the study of doping limits (r2SCAN, against HSE06's band edges) predicts that rhombohedral Li$_{4}$SrSb$_{2}$ [R-3m] has an E$_{F}$ − E$_{V}$ at the p-type doping limit of -0.33 eV and an upper limit of the Fermi level under n-type doping, measured down from the CBM of -0.68 eV.

r2SCAN+rVV10 predicts that monoclinic Li2MgSiTe2Se2 [C2, No. 5] has a cell volume per atom of 26.3 Å³/atom.

r2SCAN+U gives triclinic MnAl$_{3}$Cr$_{4}$O$_{12}$ [P-1] a modulus of rigidity of 103 GPa and a modulus of elasticity of 271 GPa.

r2SCAN predicts that monoclinic Mg$_{2}$Si$_{2}$As$_{3}$P [C2] has a net magnetic moment μ of 0.00 μB per atom.

r2SCAN gives the (1-20) surface of RbAgIn2Zr2F16 [P-1] a specific surface energy of 0.41 J/m2.

HSE06 gives rhombohedral LiCuZnTe$_{2}$ [R3m] a formation energy per atom of -0.61 eV/atom.

PET-MAD, in a cluster expansion on structures that the potential relaxed and DFT didn't gives tetragonal SrMg$_{2}$Ge$_{2}$ [I4/mmm] (pair: Ge Mg) (remark: or higher) an order–disorder temperature T$_{OD}$ from a cluster expansion (CE) of ML-potential energies of 4000 K and a temperature at which the structure becomes fully disordered in a cluster expansion trained on machine-learning potential energies of 4000 K.

HSE06, as a correction to r2SCAN+rVV10 predicts that the (0001) surface of Mg(OH)F [P-3m1] (against: CdTe) has an ionisation energy calculated with HSE06 of 9.67 eV and an EA (HSE06) of 2.52 eV.

r2SCAN predicts that a neutral barium monovacancy (VBa) in orthorhombic BaIrAs$_{2}$ [Cmcm] (in the barium-rich limit) has an E$_{f}$ of 4.23 eV.

the study of doping limits (r2SCAN+rVV10, against HSE06's band edges) predicts that tetragonal MgHg$_{4}$TeSe$_{4}$ [I-4] has an E$_{F}$ − E$_{V}$ at the p-type doping limit of 0.07 eV and an upper limit of the Fermi level under n-type doping, measured down from the CBM of -0.56 eV.

r2SCAN gives the (001) surface of TiFe3Co2N [P4/mmm] a specific surface energy of 1.53 J/m2.

r2SCAN+U gives trigonal Mg$_{6}$V$_{2}$O$_{9}$ [P-31m] (remark: the magnetic order is undecided) a largest atom-resolved magnetic moment of 1.57 μ_B, a spontaneous magnetization of 0.28 T and an energy advantage of parallel spin alignment over the best alternative arrangement of 0.0 meV per magnetic atom.

HSE06 predicts that triclinic Ba$_{2}$SrTi$_{3}$O$_{9}$ [P-1] has a cell volume per atom of 18.4 Å³/atom.

r2SCAN, against HSE06's band edges gives N on O's site in AgAuSc2O4 [P-6m2] a depth of the impurity acceptor level above the top of the valence band of 0.39 eV and a depth of the defect's deepest level from the nearer band edge of 0.39 eV.

r2SCAN gives cubic Pt$_{3}$InN [Pm-3m] a net magnetic moment μ of 0.00 μB per atom.

r2SCAN gives rhombohedral Sr$_{2}$Ca$_{4}$OF$_{10}$ [R-3m] an energy relative to the most stable decomposition products of 45 meV per atom.